## monoclinic Tl₃GaTh₂Te₆ (No. 12)
r2SCAN+rVV10 results
electron occupation of the 6s subshell per thallium atom: 1.9
DOS-weighted average of E − E_VBM over occupied Tl 6s states: -5.41 eV
electron occupation of the 6p subshell per thallium atom: 1.1
electron occupation of the 4s subshell per gallium atom: 1.9
DOS-weighted average of E − E_VBM over occupied Ga 4s states: -3.98 eV
electron occupation of the 4p subshell per gallium atom: 1.3